First-principles data

Q: What does HSE give for ZrCaSiGeO7 (space group P1, No. 1) ((001)-plane biaxial strain: -0.8%)?
A: The calculated Eg^dir is 6.550 eV, the E_strained − E_unstrained is 1.318 meV per atom and the avg. in-plane stress (+ = tension) is -1.818 GPa.